r2SCAN+rVV10//rev-vdW-DF2 gives MoO2Cl2 adsorbed on Si-terminated Mo3Si(110) with 8.9 × 10¹⁴ atoms/cm² of predeposited Si (1.35 nm² cell) (remark: the same calculation in rev-vdW-DF2 missed its lab check on clean surfaces; an adsorbed state may be short-lived; it may split as it lands) a change in adsorption energy relative to the clean surface (positive = weaker binding) of 0.20 eV.

r2SCAN+rVV10 gives the band of the O-H stretch of weakly hydrogen-bonded OH bonded to Si (3 modes per cell) at the reacting site after the step O-SiMe3* + Si2Cl6 → O-Si(SiCl3)Cl2* + SiMe3Cl (earlier: SiMe3(NMe2) binds at O-H and loses NMe2 as HNMe2; SiCl3 = trichlorosilyl) on hydroxylated α-cristobalite SiO2(101) (single silanols, 4.9 OH/nm²) (1.6 nm² cell) (remark: the product may have lower forms) a mean length of the bonds involved in the stretch of 0.965 Å, a Cartesian IFC between the bonded atoms in the bond direction of 48.4 eV/Å² and a H-bond distance from H to the acceptor Cl or O of 2.49 Å.

r2SCAN+rVV10 predicts that the band of the C-O stretch of CO bonded to Ru (the lower in wavenumber of 2 such; one mode per cell) at the reacting site after the step Ru(chd)(CO)3 → Ru(chd)(CO)2* + CO (chd = 1,3-cyclohexadiene) on hydroxylated alpha-Al2O3 (0001) carrying 15.3 × 10¹⁴ bridging OH/cm² (1.4 nm² cell) (remark: not checked against measurements; the product may have lower forms) has an IR band intensity per simulation cell (electric field along the surface normal) of 9.7 km/mol.

HSE06 hybrid DFT gives the Hg_{Ge} defect in rutile germanium dioxide in P42/mnm, #136 (charge +1, spin 1/2, about D2h symmetry, nucleus: Hg with 6 O at 2.00 to 2.08 Å, part of the defect and with the most spin) (remark: the isotropic part lacks core polarization) an isotropic hyperfine constant a_iso of mercury-199 of -1054 MHz and an anisotropic ¹⁹⁹Hg hyperfine constant b (A∥ = a + 2b) of 140 MHz.

HSE06 hybrid DFT gives a W_{Hf}-Ba_{Hf} pair in monoclinic hafnium oxide in P21/c, #14 (charge -1, spin 1/2, about C1 symmetry) a sum of Ba atomic spin populations of 0.00 electrons, a sum of Hf atomic spin populations of 0.03 electrons, a sum of O atomic spin populations of 0.21 electrons and a sum of W atomic spin populations of 0.77 electrons.

RPBE on rescaled r2SCAN geometries gives an unsupported nanowire of diameter 1.03 nm with its axis along [2-1-10], made of titanium in P63/mmc, #194 (14 atoms per repeat) (remark: a lower magnetic state may have been missed) a max. site magnetic moment of 0.89 Bohr magnetons, a lowest site magnetic moment (largest moment taken as positive) of -0.63 Bohr magnetons and a sum of local magnetic moments per 14-atom cell of 3.25 Bohr magnetons.

r2SCAN meta-GGA predicts that an additional silver atom in the amorphous Zr41Si11N48 matrix (relaxed from the largest voids, mean over sites) (remark: not checked against measurements; a learned potential made the glass) has a dissolution energy relative to bulk Ag of 1.18 eV.

BEEF-vdW on rescaled rev-vdW-DF2 geometries predicts that Sc substituting for one Ru atom in the outermost plane of stepped Ru(10-15) (remark: the same calculation in rev-vdW-DF2 missed its lab check on pure metals) has a substitution energy of Sc for Ru relative to bulk Sc and bulk Ru of -2.01 eV and a ΔE_seg (this site minus the equivalent site at 3.9 Å depth) of -1.40 eV.